Simulation summary

We ran DFT-r2SCAN on O diffusion along the (21-31) twin boundary in hcp Ru (remark: this method missed its lab check) and found that its segregation energy from its most stable site in bulk Ru (negative if bound) is -2.06 eV.